At the r2SCAN level, N at the coincidence interface of Rh(111) with O-terminated α-quartz SiO2(0001) (most stable site, one solute atom per 0.81 nm², matched at 13:4 surface cells, rotated by 13.9°, SiO2 strained by -1.5% and -1.5%) (remark: an idealized interface, with no sites tried inside the SiO2) shows a net atomic charge of the N solute (Bader) of -0.79 e and a Voronoi volume of the N solute of 10.4 Å³.